## Li₂AgF₄ (lithium silver fluoride) (P2₁/c)
DFT (r2SCAN) results
ΔHf: -2.32 eV per atom

## Ba₃CuMnSbO₉ (Cmc2₁)
DFT (r2SCAN) results
ΔHf: -2.20 eV per atom

## ZnMn2O3 (P-4m2)
DFT (r2SCAN) results
ΔHf: -1.81 eV per atom

## MnNbBr₆ (manganese niobium bromide) (R3)
r2SCAN+U+rVV10 results
ΔHf: -1.10 eV per atom

## SrGeO₃ (Pm-3m)
hybrid DFT (HSE06) results
ΔHf: -2.27 eV per atom

## Na₂Zn₂Ti₂O₇ (sodium zinc titanium oxide) (P1)
r2SCAN+U results
ΔHf: -2.46 eV per atom

## BaMn(CO₃)₂ (R-3)
DFT (r2SCAN) results
ΔHf: -2.08 eV per atom

## V₂MoO₈ (vanadium molybdenum oxide) (Pmmn)
r2SCAN+rVV10 results
ΔHf: -2.32 eV per atom

## RbAuCl2 (C2/m)
r2SCAN+rVV10 results
ΔHf: -1.28 eV per atom

## KFeCl3 (Pnma)
r2SCAN+U results
ΔHf: -1.66 eV per atom

## Zr-Ti compound Zr₈Ti (Pmma)
DFT (r2SCAN) results
ΔHf: 0.01 eV per atom

## MnSe (manganese selenide) (Cc)
DFT (r2SCAN) results
ΔHf: -0.86 eV per atom
lab value: MnSe (Fm-3m): formation enthalpy -154.9 kJ/mol

## Sr₂NBr (R-3m)
r2SCAN+rVV10 results
ΔHf: -1.56 eV per atom

## PbO (R3m)
r2SCAN+rVV10 results
ΔHf: -1.07 eV per atom
lab value: PbO (phase not stated): formation enthalpy -53.05 kcal/mol (298 K)

## Li₆GaSi (lithium gallium silicide) (Cm)
DFT (r2SCAN) results
ΔHf: -0.26 eV per atom

## K2NbO3F (I4mm)
r2SCAN+rVV10 results
ΔHf: -2.87 eV per atom